Computed values

PBEsol on HSE06 geometries run on layer of (100)-oriented o-Hf0.5Zr0.5O2 with an amorphous SiO2 underlayer, O vacancy (charge 0; 0.6 Å into the amorphous SiO2 from the interface; nearest its centre are O at 1.4 Å, O at 2.1 Å and Hf at 2.3 Å) in a stack (remark: atoms' shifts narrowly missed their lab check; one small model of the interface; the alloy is an ordered stand-in; includes a wider rearrangement of the stack) finished: initial-state shift in the 1s binding energy of one oxygen atom caused by the defect centered 1.4 Å away = -0.25 eV, initial-state shift in the 1s binding energy of one oxygen atom caused by the defect centered 2.1 Å away = -1.41 eV, initial-state shift in the 4f binding energy of one hafnium atom caused by the defect centered 2.3 Å away = -0.51 eV, defect-induced Si 2p XPS binding energy shift in the initial-state approximation for the one atom of the lower-valued of 2 types located 2.6 Å from the center of the defect = -0.64 eV, initial-state Si 2p core-level shift (CLS) in binding energy due to the defect for a single atom at 2.6 Å from its centre (higher in value of 2 inequivalent sites there) = -0.26 eV, initial-state shift in the 1s binding energy of one oxygen atom caused by the defect centered 2.7 Å away = 0.21 eV